Computed values

Crystal & Functional & Remark & Base-10 logarithm of the reaction rate constant in s⁻¹ at 300 °C in N2 at 100 Pa \\
\hline
gas-phase reaction CH3CH(CH3)OH → CH3CHCH2 + H2O & transition-state theory on r²SCAN-D4//PBE0-D3(BJ) with Lindemann falloff & the same calculation in ωB97M-V missed its lab check on main-group rates & -9.2 \\